{"compound": "WPd3(21-31) surface", "space_group": "P63/mmc, hexagonal", "method": "r²SCAN", "work function [eV]": 4.29}
{"compound": "Ta8Pt2C7(0001) surface", "space_group": "P-3m1, trigonal", "method": "PBEsol", "work function [eV]": 4.59}
{"compound": "K3Y4Te8(0001) surface", "space_group": "R-3m, rhombohedral", "method": "r²SCAN+rVV10", "work function [eV]": 6.42}
{"compound": "MgZrRh2(331) surface", "space_group": "Fm-3m, cubic", "method": "r²SCAN", "work function [eV]": 3.95}
{"compound": "Ru5Si(10-10) surface", "space_group": "P-62m, hexagonal", "method": "r²SCAN", "work function [eV]": 4.63}
{"compound": "V5Mn4Fe2(001) surface", "space_group": "I4/mmm, tetragonal", "method": "r²SCAN", "work function [eV]": 3.97}
{"compound": "ZnMoN2(10-10) surface", "space_group": "P63mc, hexagonal", "method": "r²SCAN", "work function [eV]": 4.81}
{"compound": "SrZr4C3N2(10-17) surface", "space_group": "R-3m, rhombohedral", "method": "r²SCAN", "work function [eV]": 2.23}
{"compound": "B2 IrGa(100) surface", "method": "r²SCAN", "work function [eV]": 4.41}
{"compound": "Os3AlSi2(10-13) surface", "space_group": "P-3m1, trigonal", "method": "r²SCAN", "work function [eV]": 5.01}
{"compound": "HfGa2", "space_group": "I41/amd", "system": "(116) surface", "method": "r²SCAN", "work function [eV]": 4.34}
{"compound": "HfPt5Al(112) surface", "space_group": "P4/mmm, tetragonal", "method": "r²SCAN", "work function [eV]": 5.11}
{"compound": "Ti3Au2N2(0001) surface", "space_group": "R-3m, rhombohedral", "method": "r²SCAN", "work function [eV]": 4.09}
{"compound": "Fe2Co4ZnAl(111) surface", "space_group": "P4/mmm, tetragonal", "method": "r²SCAN", "work function [eV]": 4.29}
{"compound": "C15 CeOs2(311) surface", "method": "r²SCAN", "work function [eV]": 3.55}
{"compound": "BiZnAsO6(0001) surface", "space_group": "P-31c, trigonal", "method": "r²SCAN", "work function [eV]": 6.25}
{"compound": "Ti3V2As3", "space_group": "P63/mcm", "system": "(11-22) surface", "method": "r²SCAN+rVV10", "work function [eV]": 3.96}
{"compound": "La6Rh5(11-21) surface", "space_group": "P-31m, trigonal", "method": "r²SCAN", "work function [eV]": 2.82}
{"compound": "neodymium tritelluride(100) surface", "space_group": "P21/m, monoclinic", "method": "r²SCAN+D4", "work function [eV]": 4.39}
{"compound": "Gd2Os", "space_group": "I4/mmm", "system": "(001) surface", "method": "r²SCAN+rVV10", "work function [eV]": 3.43}
{"compound": "Sr2Fe3CuAs4(103) surface", "space_group": "P42/mcm, tetragonal", "method": "r²SCAN", "work function [eV]": 3.83}
{"compound": "U2Co3Be(21-30) surface", "space_group": "P63/mmc, hexagonal", "system": "spin polarization neglected", "method": "PBEsol", "work function [eV]": 3.79}
{"compound": "YScSb2(10-14) surface", "space_group": "R-3m, rhombohedral", "method": "r²SCAN+rVV10", "work function [eV]": 4.22}
{"compound": "TiAl2", "space_group": "I41/amd", "system": "(118) surface", "method": "r²SCAN", "work function [eV]": 4.34}